Relaxed structures from a DFT study of Ta(NtBu)(NEt2)3 adsorbed on bare TiN(111), ending in Ti

They can include metastable forms and reference structures, such as a clean host or a free molecule. Learned potentials proposed many of the starting structures, and made any amorphous part.

A slab (C16H39N61O19TaTi76, net moment 10 μB), relaxed in r2SCAN+rVV10 with the first 76 atoms held:
212
Lattice="13.0203 0 0 -6.5102 11.2759 0 0 0 32" pbc="T T F"
O 1.713 0.198 5
O 6.853 0.791 5
O 11.992 1.385 5
O 4.112 1.978 5
O 9.251 2.572 5
O 1.371 3.165 5
O 6.51 3.759 5
O -1.371 4.352 5
O 3.769 4.946 5
O 8.909 5.539 5
O 1.028 6.133 5
O 6.168 6.726 5
O -1.713 7.319 5
O 3.426 7.913 5
O -4.454 8.506 5
O 0.685 9.1 5
O 5.825 9.693 5
O -2.056 10.287 5
O 3.084 10.88 5
Ti 3.426 0.396 5.95
Ti 8.566 0.989 5.95
Ti 0.685 1.583 5.95
Ti 5.825 2.176 5.95
Ti 10.964 2.769 5.95
Ti 3.084 3.363 5.95
Ti 8.223 3.957 5.95
Ti 0.343 4.55 5.95
Ti 5.482 5.143 5.95
Ti -2.398 5.737 5.95
Ti 2.741 6.33 5.95
Ti 7.881 6.924 5.95
Ti 0 7.517 5.95
Ti 5.14 8.111 5.95
Ti -2.741 8.704 5.95
Ti 2.398 9.298 5.95
Ti -5.482 9.891 5.95
Ti -0.343 10.485 5.95
Ti 4.797 11.078 5.95
N 0 0 7.17
N 5.14 0.594 7.17
N 10.279 1.187 7.17
N 2.398 1.78 7.17
N 7.538 2.374 7.17
N -0.343 2.967 7.17
N 4.797 3.561 7.17
N 9.937 4.154 7.17
N 2.056 4.748 7.17
N 7.195 5.341 7.17
N -0.685 5.935 7.17
N 4.454 6.528 7.17
N -3.426 7.122 7.17
N 1.713 7.715 7.17
N 6.853 8.309 7.17
N -1.028 8.902 7.17
N 4.112 9.495 7.17
N -3.769 10.089 7.17
N 1.371 10.682 7.17
Ti 1.713 0.198 8.389
Ti 6.853 0.791 8.389
Ti 11.992 1.385 8.389
Ti 4.112 1.978 8.389
Ti 9.251 2.572 8.389
Ti 1.371 3.165 8.389
Ti 6.51 3.759 8.389
Ti -1.371 4.352 8.389
Ti 3.769 4.946 8.389
Ti 8.909 5.539 8.389
Ti 1.028 6.133 8.389
Ti 6.168 6.726 8.389
Ti -1.713 7.319 8.389
Ti 3.426 7.913 8.389
Ti -4.454 8.506 8.389
Ti 0.685 9.1 8.389
Ti 5.825 9.693 8.389
Ti -2.056 10.287 8.389
Ti 3.084 10.88 8.389
N 3.422 0.399 9.627
N 8.572 0.992 9.627
N 0.68 1.585 9.634
N 5.828 2.176 9.62
N 10.963 2.772 9.639
N 3.083 3.359 9.624
N 8.229 3.957 9.63
N 0.339 4.545 9.627
N 5.486 5.146 9.624
N -2.401 5.731 9.627
N 2.744 6.328 9.62
N 7.879 6.925 9.623
N -0.003 7.517 9.62
N 5.139 8.115 9.627
N -2.743 8.705 9.624
N 2.404 9.299 9.622
N -5.484 9.895 9.622
N -0.345 10.485 9.623
N 4.797 11.084 9.634
Ti 4.802 3.564 10.848
Ti 2.054 4.742 10.848
Ti 1.712 7.712 10.847
Ti 1.374 10.684 10.846
Ti 5.135 0.596 10.861
Ti 10.272 1.189 10.882
Ti 2.381 1.782 10.883
Ti 7.541 2.378 10.868
Ti -0.341 2.974 10.881
Ti 9.944 4.145 10.895
Ti 7.203 5.34 10.867
Ti -0.69 5.935 10.863
Ti 4.457 6.533 10.863
Ti -3.427 7.123 10.858
Ti 6.847 8.314 10.865
Ti -1.03 8.901 10.856
Ti 4.118 9.513 10.879
Ti -3.773 10.096 10.865
Ti -6.505 11.272 10.871
N 1.709 0.204 12.104
N 6.842 0.789 12.056
N 11.985 1.395 12.068
N 4.112 1.976 12.065
N 9.257 2.572 12.113
N 1.372 3.168 12.13
N 6.513 3.76 12.076
N -1.372 4.348 12.105
N 3.772 4.946 12.06
N 8.91 5.536 12.083
N 1.031 6.138 12.056
N 6.166 6.724 12.078
N -1.71 7.32 12.075
N 3.431 7.913 12.065
N -4.453 8.506 12.059
N 0.685 9.098 12.059
N 5.82 9.699 12.102
N -2.057 10.289 12.075
N 3.078 10.877 12.123
Ti 3.438 0.384 13.234
Ti 8.529 0.98 13.18
Ti 5.818 2.18 13.184
Ti 3.129 3.371 13.175
Ti 8.206 3.958 13.246
Ti 0.353 4.582 13.182
Ti 5.474 5.13 13.201
Ti -2.402 5.763 13.215
Ti 2.739 6.337 13.181
Ti 7.883 6.94 13.182
Ti 0.016 7.523 13.196
Ti 5.152 8.096 13.236
Ti -2.747 8.699 13.191
Ti 2.385 9.256 13.176
Ti -5.478 9.885 13.178
Ti -0.341 10.483 13.185
Ti 0.646 1.57 13.278
Ti 10.975 2.764 13.317
Ti 4.817 11.113 13.264
H 1.659 4.269 14.849
H 1.885 10.972 14.803
H 9.207 1.329 15.139
H -0.146 4 15.128
H 8.615 4.764 15.108
H 5.803 9.149 15.05
H 3.893 0.923 15.193
H -1.728 5.381 15.207
H -4.19 11.227 15.18
H 4.592 7.767 15.269
N 1.004 2.273 15.388
N 3.985 10.981 15.361
C 9.15 0.275 15.474
N 10.92 2.818 15.499
H 8.262 3.003 15.494
C 0.866 3.732 15.494
Ta 12.056 1.256 15.68
C 5.037 8.687 15.723
C 2.96 0.652 15.754
C 8.704 3.939 15.862
H 2.979 9.198 15.86
H 2.946 2.741 16.059
C 3.953 9.676 16.085
C 2.227 1.911 16.167
C -2.219 5.216 16.191
C 10.175 3.816 16.305
H -2.95 6.006 16.37
H 3.336 0.077 16.6
H 5.615 8.319 16.566
H -5.485 9.987 16.63
H 8.064 4.297 16.672
H 0.853 5.459 16.746
C 8.464 0.26 16.835
H 7.598 0.924 16.798
C 1.022 4.386 16.86
H -1.395 5.353 16.892
H 1.596 10.539 17.098
H 1.97 1.856 17.231
H 3.961 9.86 17.166
N 12.769 0.216 17.277
H 2.022 4.251 17.272
H 9.138 0.602 17.622
H 0.293 3.99 17.57
C -5.754 10.479 17.57
C 10.161 3.494 17.807
H -4.831 10.953 17.938
H 9.597 2.586 18.02
H 11.246 1.352 18.097
H -1.843 3.393 18.192
C 12.053 0.693 18.447
H 9.684 4.313 18.352
H 5.877 9.003 18.399
H 7.589 8.608 18.577
C 6.864 9.423 18.599
H 0.357 2.322 18.994
H 5.022 11.144 18.956
C -0.123 1.46 19.461
H 6.849 9.824 19.614
H 0.664 0.83 19.879
H -0.741 1.816 20.289

A slab (C16H39N61O19TaTi76, net moment 11.4 μB), relaxed in r2SCAN+rVV10 with the first 76 atoms held:
212
Lattice="13.0203 0 0 -6.5102 11.2759 0 0 0 32" pbc="T T F"
O 1.713 0.198 5
O 6.853 0.791 5
O 11.992 1.385 5
O 4.112 1.978 5
O 9.251 2.572 5
O 1.371 3.165 5
O 6.51 3.759 5
O -1.371 4.352 5
O 3.769 4.946 5
O 8.909 5.539 5
O 1.028 6.133 5
O 6.168 6.726 5
O -1.713 7.319 5
O 3.426 7.913 5
O -4.454 8.506 5
O 0.685 9.1 5
O 5.825 9.693 5
O -2.056 10.287 5
O 3.084 10.88 5
Ti 3.426 0.396 5.95
Ti 8.566 0.989 5.95
Ti 0.685 1.583 5.95
Ti 5.825 2.176 5.95
Ti 10.964 2.769 5.95
Ti 3.084 3.363 5.95
Ti 8.223 3.957 5.95
Ti 0.343 4.55 5.95
Ti 5.482 5.143 5.95
Ti -2.398 5.737 5.95
Ti 2.741 6.33 5.95
Ti 7.881 6.924 5.95
Ti 0 7.517 5.95
Ti 5.14 8.111 5.95
Ti -2.741 8.704 5.95
Ti 2.398 9.298 5.95
Ti -5.482 9.891 5.95
Ti -0.343 10.485 5.95
Ti 4.797 11.078 5.95
N 0 0 7.17
N 5.14 0.594 7.17
N 10.279 1.187 7.17
N 2.398 1.78 7.17
N 7.538 2.374 7.17
N -0.343 2.967 7.17
N 4.797 3.561 7.17
N 9.937 4.154 7.17
N 2.056 4.748 7.17
N 7.195 5.341 7.17
N -0.685 5.935 7.17
N 4.454 6.528 7.17
N -3.426 7.122 7.17
N 1.713 7.715 7.17
N 6.853 8.309 7.17
N -1.028 8.902 7.17
N 4.112 9.495 7.17
N -3.769 10.089 7.17
N 1.371 10.682 7.17
Ti 1.713 0.198 8.389
Ti 6.853 0.791 8.389
Ti 11.992 1.385 8.389
Ti 4.112 1.978 8.389
Ti 9.251 2.572 8.389
Ti 1.371 3.165 8.389
Ti 6.51 3.759 8.389
Ti -1.371 4.352 8.389
Ti 3.769 4.946 8.389
Ti 8.909 5.539 8.389
Ti 1.028 6.133 8.389
Ti 6.168 6.726 8.389
Ti -1.713 7.319 8.389
Ti 3.426 7.913 8.389
Ti -4.454 8.506 8.389
Ti 0.685 9.1 8.389
Ti 5.825 9.693 8.389
Ti -2.056 10.287 8.389
Ti 3.084 10.88 8.389
N 3.426 0.393 9.627
N 8.564 0.987 9.621
N 0.682 1.586 9.623
N 5.826 2.174 9.625
N 10.964 2.775 9.627
N 3.083 3.368 9.622
N 8.23 3.959 9.628
N 0.339 4.556 9.628
N 5.483 5.143 9.622
N -2.399 5.739 9.635
N 2.736 6.332 9.623
N 7.883 6.925 9.622
N -0.008 7.517 9.633
N 5.141 8.113 9.622
N -2.742 8.704 9.634
N 2.397 9.297 9.624
N -5.477 9.893 9.629
N -0.346 10.48 9.627
N 4.8 11.078 9.623
Ti 0.002 0.004 10.867
Ti 5.142 0.584 10.868
Ti 10.279 1.186 10.853
Ti 2.399 1.784 10.853
Ti 7.544 2.38 10.861
Ti -0.346 2.983 10.867
Ti 4.792 3.56 10.855
Ti 9.945 4.166 10.882
Ti 2.047 4.752 10.871
Ti 7.198 5.343 10.862
Ti -0.691 5.92 10.887
Ti 4.456 6.531 10.856
Ti -3.433 7.122 10.879
Ti 1.701 7.716 10.861
Ti 6.855 8.314 10.862
Ti -1.04 8.918 10.883
Ti 4.11 9.496 10.854
Ti -3.759 10.086 10.88
Ti 1.367 10.679 10.868
N 1.713 0.201 12.065
N 6.853 0.793 12.069
N 11.992 1.385 12.067
N 4.114 1.981 12.068
N 9.251 2.57 12.066
N 1.37 3.17 12.075
N 6.506 3.76 12.069
N -1.371 4.356 12.137
N 3.766 4.948 12.07
N 8.911 5.54 12.108
N 1.021 6.139 12.084
N 6.154 6.726 12.06
N -1.71 7.322 12.078
N 3.424 7.915 12.065
N -4.454 8.51 12.104
N 0.681 9.093 12.078
N 5.819 9.696 12.078
N -2.054 10.288 12.142
N 3.086 10.877 12.071
Ti 3.412 0.443 13.18
Ti 8.57 0.981 13.192
Ti 0.69 1.584 13.185
Ti 5.831 2.185 13.188
Ti 10.965 2.723 13.178
Ti 3.091 3.363 13.204
Ti 8.205 3.943 13.211
Ti 0.365 4.558 13.242
Ti 5.475 5.143 13.191
Ti 2.751 6.34 13.198
Ti 7.857 6.925 13.177
Ti -0.006 7.519 13.209
Ti 5.137 8.106 13.197
Ti 2.407 9.292 13.198
Ti -5.503 9.899 13.219
Ti -0.307 10.481 13.23
Ti 4.792 11.08 13.204
Ti -2.419 5.776 13.289
Ti -2.76 8.665 13.281
H 9.245 3.372 14.876
H -4.647 10.711 14.888
H -0.596 9.393 14.982
H -0.142 5.555 15.063
H 8.291 4.917 15.191
H 0.427 3.792 15.271
H -5.192 9.003 15.31
H -0.358 11.233 15.254
N -2.63 5.084 15.422
N -3.103 9.331 15.414
C 9.15 4.306 15.545
H 3.911 0.106 15.569
H -1.717 3.19 15.627
H 7.347 6.757 15.65
C -4.484 9.809 15.588
C -0.148 4.639 15.715
C -0.769 10.28 15.662
C -1.57 4.228 16.012
Ta -2.779 7.224 16.012
C -2.239 10.402 15.97
H -0.15 10.049 16.522
H 0.423 4.936 16.59
H 5.259 7.167 16.704
H 7.763 3.345 16.849
C 7.338 6.698 16.758
H 1.26 6.762 16.844
H 1.126 8.507 16.828
C 8.797 3.693 16.891
C -4.887 10.404 16.932
H -5.965 10.573 16.923
H 7.132 5.641 16.974
H 6.261 8.579 17.021
H 2.097 0.096 17.101
H 9.425 2.83 17.119
H -1.718 4.151 17.096
N -1.397 7.412 17.132
H -2.385 10.473 17.054
N 8.665 7.075 17.249
C 6.148 7.517 17.234
C 1.044 7.628 17.468
H 8.898 4.427 17.686
H -4.636 9.735 17.754
C -0.345 7.527 18.116
H 1.816 7.696 18.238
H 5.968 7.395 18.304
H -0.571 9.685 18.399
H -0.227 5.378 18.472
C 8.707 7.312 18.694
H -3.332 7.722 18.928
C -0.397 6.296 19.035
H 7.971 8.084 18.953
C -0.583 8.77 18.99
H 7.506 5.6 19.326
H 9.252 5.362 19.483
H -1.377 6.226 19.511
H -1.547 8.707 19.496
C 8.448 6.094 19.573
H 0.365 6.367 19.814
H 0.198 8.848 19.751
H 8.395 6.403 20.619

A slab (C16H39N61O19TaTi76, net moment 6.8 μB), relaxed in r2SCAN+rVV10 with the first 76 atoms held:
212
Lattice="13.0203 0 0 -6.5102 11.2759 0 0 0 32" pbc="T T F"
O 1.713 0.198 5
O 6.853 0.791 5
O 11.992 1.385 5
O 4.112 1.978 5
O 9.251 2.572 5
O 1.371 3.165 5
O 6.51 3.759 5
O -1.371 4.352 5
O 3.769 4.946 5
O 8.909 5.539 5
O 1.028 6.133 5
O 6.168 6.726 5
O -1.713 7.319 5
O 3.426 7.913 5
O -4.454 8.506 5
O 0.685 9.1 5
O 5.825 9.693 5
O -2.056 10.287 5
O 3.084 10.88 5
Ti 3.426 0.396 5.95
Ti 8.566 0.989 5.95
Ti 0.685 1.583 5.95
Ti 5.825 2.176 5.95
Ti 10.964 2.769 5.95
Ti 3.084 3.363 5.95
Ti 8.223 3.957 5.95
Ti 0.343 4.55 5.95
Ti 5.482 5.143 5.95
Ti -2.398 5.737 5.95
Ti 2.741 6.33 5.95
Ti 7.881 6.924 5.95
Ti 0 7.517 5.95
Ti 5.14 8.111 5.95
Ti -2.741 8.704 5.95
Ti 2.398 9.298 5.95
Ti -5.482 9.891 5.95
Ti -0.343 10.485 5.95
Ti 4.797 11.078 5.95
N 0 0 7.17
N 5.14 0.594 7.17
N 10.279 1.187 7.17
N 2.398 1.78 7.17
N 7.538 2.374 7.17
N -0.343 2.967 7.17
N 4.797 3.561 7.17
N 9.937 4.154 7.17
N 2.056 4.748 7.17
N 7.195 5.341 7.17
N -0.685 5.935 7.17
N 4.454 6.528 7.17
N -3.426 7.122 7.17
N 1.713 7.715 7.17
N 6.853 8.309 7.17
N -1.028 8.902 7.17
N 4.112 9.495 7.17
N -3.769 10.089 7.17
N 1.371 10.682 7.17
Ti 1.713 0.198 8.389
Ti 6.853 0.791 8.389
Ti 11.992 1.385 8.389
Ti 4.112 1.978 8.389
Ti 9.251 2.572 8.389
Ti 1.371 3.165 8.389
Ti 6.51 3.759 8.389
Ti -1.371 4.352 8.389
Ti 3.769 4.946 8.389
Ti 8.909 5.539 8.389
Ti 1.028 6.133 8.389
Ti 6.168 6.726 8.389
Ti -1.713 7.319 8.389
Ti 3.426 7.913 8.389
Ti -4.454 8.506 8.389
Ti 0.685 9.1 8.389
Ti 5.825 9.693 8.389
Ti -2.056 10.287 8.389
Ti 3.084 10.88 8.389
N 3.419 0.397 9.632
N 8.566 0.988 9.619
N 0.686 1.579 9.637
N 5.821 2.172 9.62
N 10.971 2.769 9.624
N 3.078 3.359 9.623
N 8.22 3.957 9.619
N 0.344 4.543 9.631
N 5.482 5.15 9.614
N -2.396 5.741 9.62
N 2.742 6.326 9.628
N 7.879 6.937 9.626
N 0.001 7.515 9.626
N 5.147 8.118 9.628
N -2.746 8.715 9.628
N 2.399 9.294 9.624
N -5.482 9.898 9.635
N -0.347 10.487 9.622
N 4.802 11.076 9.627
Ti 10.281 1.187 10.847
Ti 4.797 3.574 10.838
Ti 7.195 5.36 10.847
Ti 13.001 0.005 10.886
Ti 5.131 0.578 10.865
Ti 2.388 1.804 10.887
Ti 7.529 2.373 10.853
Ti -0.335 2.95 10.875
Ti 9.935 4.164 10.851
Ti 2.056 4.733 10.875
Ti -0.685 5.933 10.872
Ti 4.464 6.541 10.859
Ti -3.421 7.124 10.854
Ti 1.711 7.712 10.861
Ti 6.864 8.338 10.901
Ti -1.03 8.903 10.861
Ti 4.101 9.492 10.871
Ti -3.767 10.1 10.887
Ti 1.372 10.682 10.858
N 4.109 1.98 12.021
N 1.709 0.206 12.079
N 6.845 0.793 12.056
N 11.983 1.383 12.122
N 9.242 2.574 12.054
N 1.382 3.152 12.139
N 6.512 3.755 12.052
N -1.368 4.355 12.071
N 3.766 4.935 12.069
N 8.911 5.539 12.067
N 1.031 6.122 12.083
N 6.185 6.759 12.059
N -1.715 7.323 12.076
N 3.423 7.911 12.084
N -4.455 8.515 12.107
N 0.68 9.101 12.078
N 5.825 9.695 12.129
N -2.066 10.296 12.103
N 3.073 10.887 12.072
Ti 5.488 5.141 13.132
Ti 8.532 0.992 13.173
Ti 5.779 2.181 13.216
Ti 10.93 2.804 13.155
Ti 8.218 3.95 13.189
Ti 0.353 4.551 13.214
Ti -2.401 5.735 13.204
Ti 2.748 6.309 13.188
Ti 7.888 6.89 13.192
Ti -0.003 7.51 13.208
Ti 5.133 8.077 13.229
Ti -2.74 8.704 13.175
Ti 2.391 9.296 13.2
Ti -0.333 10.5 13.176
Ti 4.769 11.072 13.194
Ti 3.402 0.442 13.317
Ti 0.712 1.545 13.264
Ti 3.164 3.314 13.292
Ti -5.454 9.935 13.372
H 4.965 3.686 14.082
H 10.597 1.118 14.823
C 4.203 1.829 15.022
H 5.947 7.296 14.966
H 1.016 3.702 15.136
H 5.309 1.894 15.235
H 3.056 3.829 15.21
H 4.755 10.724 15.248
H -0.78 3.683 15.275
H 8.544 7.386 15.31
H -0.827 10.839 15.28
N 3.764 0.482 15.411
H 4.994 8.81 15.437
N -5.517 9.803 15.414
N 0.206 1.807 15.458
C 11.056 0.47 15.639
C 0.161 3.264 15.703
H -2.603 9.011 15.665
Ta 1.69 0.347 15.786
C 3.543 2.982 15.786
C 5.732 8.061 15.766
C -1.674 10.943 15.998
H 10.231 0.317 16.336
C 12.261 1.084 16.303
C 8.085 7.552 16.307
C 7.041 8.672 16.272
H 2.753 2.629 16.448
H 4.276 3.536 16.379
H 5.248 7.456 16.537
C -2.129 9.589 16.469
H 7.652 6.611 16.651
H 5.312 0.2 16.83
H 12.778 0.218 16.789
H -1.276 9.004 16.818
H -4.092 7.804 16.952
C 0.279 3.774 17.133
H 0.483 4.846 17.093
H 11.969 1.704 17.151
H -2.859 9.689 17.277
H 4.108 1.403 17.549
H 1.091 3.278 17.663
H -0.643 3.64 17.702
C 6.799 9.095 17.722
N 2.136 0.78 17.822
H 5.924 9.744 17.811
H -5.345 9.609 18.108
H 6.613 8.215 18.342
C 3.419 1.248 18.369
H 0.236 0.283 18.582
H 2.997 3.379 18.598
C 1.169 0.715 18.931
H 3.865 0.461 18.993
C 3.393 2.546 19.18
H 0.912 1.729 19.271
H 4.417 2.802 19.463
H -4.504 10.204 19.869
H 2.809 2.471 20.098
C -4.889 11.185 20.152
H 2.399 0.416 20.722
H -5.74 11.032 20.82

A slab (C16H39N61O19TaTi76, net moment 4.8 μB), relaxed in r2SCAN+rVV10 with the first 76 atoms held:
212
Lattice="13.0203 0 0 -6.5102 11.2759 0 0 0 32" pbc="T T F"
O 1.713 0.198 5
O 6.853 0.791 5
O 11.992 1.385 5
O 4.112 1.978 5
O 9.251 2.572 5
O 1.371 3.165 5
O 6.51 3.759 5
O -1.371 4.352 5
O 3.769 4.946 5
O 8.909 5.539 5
O 1.028 6.133 5
O 6.168 6.726 5
O -1.713 7.319 5
O 3.426 7.913 5
O -4.454 8.506 5
O 0.685 9.1 5
O 5.825 9.693 5
O -2.056 10.287 5
O 3.084 10.88 5
Ti 3.426 0.396 5.95
Ti 8.566 0.989 5.95
Ti 0.685 1.583 5.95
Ti 5.825 2.176 5.95
Ti 10.964 2.769 5.95
Ti 3.084 3.363 5.95
Ti 8.223 3.957 5.95
Ti 0.343 4.55 5.95
Ti 5.482 5.143 5.95
Ti -2.398 5.737 5.95
Ti 2.741 6.33 5.95
Ti 7.881 6.924 5.95
Ti 0 7.517 5.95
Ti 5.14 8.111 5.95
Ti -2.741 8.704 5.95
Ti 2.398 9.298 5.95
Ti -5.482 9.891 5.95
Ti -0.343 10.485 5.95
Ti 4.797 11.078 5.95
N 0 0 7.17
N 5.14 0.594 7.17
N 10.279 1.187 7.17
N 2.398 1.78 7.17
N 7.538 2.374 7.17
N -0.343 2.967 7.17
N 4.797 3.561 7.17
N 9.937 4.154 7.17
N 2.056 4.748 7.17
N 7.195 5.341 7.17
N -0.685 5.935 7.17
N 4.454 6.528 7.17
N -3.426 7.122 7.17
N 1.713 7.715 7.17
N 6.853 8.309 7.17
N -1.028 8.902 7.17
N 4.112 9.495 7.17
N -3.769 10.089 7.17
N 1.371 10.682 7.17
Ti 1.713 0.198 8.389
Ti 6.853 0.791 8.389
Ti 11.992 1.385 8.389
Ti 4.112 1.978 8.389
Ti 9.251 2.572 8.389
Ti 1.371 3.165 8.389
Ti 6.51 3.759 8.389
Ti -1.371 4.352 8.389
Ti 3.769 4.946 8.389
Ti 8.909 5.539 8.389
Ti 1.028 6.133 8.389
Ti 6.168 6.726 8.389
Ti -1.713 7.319 8.389
Ti 3.426 7.913 8.389
Ti -4.454 8.506 8.389
Ti 0.685 9.1 8.389
Ti 5.825 9.693 8.389
Ti -2.056 10.287 8.389
Ti 3.084 10.88 8.389
N 3.426 0.397 9.62
N 8.565 0.988 9.628
N 0.683 1.581 9.623
N 5.827 2.182 9.624
N 10.96 2.771 9.621
N 3.082 3.364 9.625
N 8.221 3.961 9.623
N 0.338 4.549 9.622
N 5.481 5.146 9.624
N -2.399 5.739 9.627
N 2.743 6.329 9.631
N 7.876 6.933 9.632
N 0.007 7.516 9.626
N 5.143 8.115 9.634
N -2.739 8.706 9.622
N 2.403 9.294 9.632
N -5.484 9.893 9.628
N -0.335 10.485 9.623
N 4.795 11.075 9.63
Ti 5.147 0.6 10.848
Ti 10.27 1.192 10.866
Ti 2.389 1.783 10.855
Ti 7.54 2.382 10.866
Ti -0.351 2.966 10.86
Ti 4.8 3.554 10.863
Ti 9.929 4.154 10.868
Ti 2.039 4.742 10.868
Ti 7.196 5.353 10.863
Ti -0.684 5.939 10.866
Ti 4.446 6.558 10.86
Ti -3.43 7.12 10.856
Ti 1.718 7.713 10.882
Ti 6.854 8.328 10.874
Ti -1.019 8.905 10.856
Ti 4.11 9.489 10.881
Ti -3.777 10.105 10.865
Ti 1.384 10.676 10.875
Ti -6.501 11.274 10.868
N 3.761 4.937 12.016
N 1.703 0.194 12.112
N 6.854 0.797 12.091
N 11.983 1.378 12.069
N 4.097 1.983 12.055
N 9.25 2.568 12.082
N 1.364 3.168 12.079
N 6.509 3.78 12.07
N -1.378 4.358 12.078
N 8.907 5.564 12.074
N 1.042 6.132 12.098
N 6.174 6.732 12.07
N -1.71 7.315 12.074
N 3.428 7.906 12.115
N -4.428 8.512 12.062
N 0.705 9.089 12.091
N 5.815 9.694 12.108
N -2.048 10.285 12.057
N 3.075 10.884 12.095
Ti 3.471 0.406 13.149
Ti 8.562 1.017 13.217
Ti 0.68 1.599 13.166
Ti 5.831 2.183 13.219
Ti 10.97 2.774 13.203
Ti 3.083 3.365 13.247
Ti 8.212 3.965 13.175
Ti 0.33 4.552 13.203
Ti 5.445 5.126 13.245
Ti -2.415 5.74 13.199
Ti 2.805 6.268 13.229
Ti 7.847 6.963 13.246
Ti 0.01 7.512 13.212
Ti -2.717 8.697 13.166
Ti 2.416 9.288 13.213
Ti -5.486 9.805 13.244
Ti -0.354 10.482 13.19
Ti 4.767 11.097 13.186
Ti 5.197 8.054 13.284
H 5.149 0.573 14.183
H 7.286 5.44 14.182
H -6.139 11.172 14.627
C 7.243 2.83 14.927
N 6.663 8.307 14.902
H -4.404 10.316 14.91
C 3.873 4.618 14.993
H 5.071 2.506 15.101
H 2.725 2.648 15.105
H 7.969 3.635 15.208
N 5.347 4.562 15.258
H 3.512 5.593 15.343
C -5.413 10.617 15.359
H 7.61 1.961 15.497
C 5.862 3.207 15.514
H 4.839 10.154 15.637
C 3.043 3.573 15.714
H -3.793 6.749 15.744
Ta 6.054 6.475 15.82
H 3.152 7.484 15.815
C 6.867 9.428 15.96
H 1.344 0.103 16.096
H 2.109 4.006 16.068
H 9.541 5.089 16.164
C 5.534 9.963 16.47
H 5.828 2.958 16.586
H 3.574 3.117 16.555
C 9.113 6.025 16.56
N 7.682 5.862 16.807
H -4.3 8.686 16.773
C 3.234 7.261 16.887
H 5.683 10.896 17.018
H 2.648 6.348 17.064
C 7.739 8.992 17.134
H 5.055 9.238 17.118
N 4.66 6.989 17.174
H 1.54 8.487 17.244
H 7.874 3.049 17.319
H -2.076 6.734 17.396
H 3.042 9.367 17.455
C 2.558 8.407 17.632
H 7.303 8.168 17.697
C -3.077 6.484 17.756
H -5.153 9.833 17.819
H 6.316 4.87 18.046
C 7.394 5.065 18.01
C 8.123 3.729 18.129
H 9.206 3.849 18.134
H -3.495 7.37 18.234
H -2.972 5.712 18.518
C 4.935 7.033 18.611
H 2.491 8.241 18.709
H 6.006 6.928 18.776
H 7.625 5.66 18.907
H 4.405 4.969 19.027
H 4.676 8.026 19.002
H 7.836 3.257 19.071
C 4.193 5.968 19.413
H 3.113 6.114 19.373
H 4.498 6.004 20.461

The free adsorbate (C16H39N4Ta), relaxed in r2SCAN+rVV10:
60
C16H39N4Ta
Ta -0.046 -0.078 -0.157
C -3.101 2.455 -0.752
C -1.84 2.574 0.112
C -0.999 3.761 -0.373
C -2.246 2.805 1.573
N -1.073 1.365 0.019
H -3.738 1.648 -0.386
H -2.831 2.239 -1.788
H -3.675 3.384 -0.728
H -0.093 3.849 0.229
H -1.562 4.694 -0.295
H -0.705 3.62 -1.415
H -1.36 2.936 2.196
H -2.808 1.947 1.948
H -2.868 3.699 1.667
C -3.323 -2.206 -0.274
C -2.576 -1.353 -1.294
N -1.12 -1.442 -1.186
C -0.621 -2.727 -1.672
C 0.802 -2.677 -2.2
H -3.078 -1.879 0.739
H -3.065 -3.262 -0.364
H -4.403 -2.114 -0.412
H -2.864 -0.31 -1.169
H -2.878 -1.653 -2.309
H -1.277 -3.064 -2.487
H -0.69 -3.505 -0.894
H 0.893 -1.931 -2.991
H 1.088 -3.653 -2.597
H 1.527 -2.418 -1.425
C 3.86 -0.563 -1.782
C 2.957 -0.11 -0.638
N 1.67 0.437 -1.059
C 1.76 1.544 -2.005
C 2.534 2.75 -1.485
H 4.749 -1.055 -1.382
H 4.197 0.281 -2.386
H 3.344 -1.263 -2.44
H 3.504 0.617 -0.02
H 2.765 -0.963 0.022
H 2.208 1.201 -2.949
H 0.74 1.85 -2.25
H 3.591 2.521 -1.334
H 2.475 3.576 -2.196
H 2.118 3.084 -0.533
C 1.348 0.025 3.805
C 0.084 -0.147 2.969
N 0.328 -0.755 1.669
C 0.82 -2.129 1.7
C -0.147 -3.133 2.315
H 1.118 0.562 4.728
H 2.096 0.595 3.251
H 1.788 -0.933 4.086
H -0.368 0.827 2.785
H -0.652 -0.732 3.537
H 1.023 -2.444 0.665
H 1.792 -2.181 2.21
H 0.249 -4.146 2.221
H -0.31 -2.938 3.375
H -1.111 -3.088 1.805
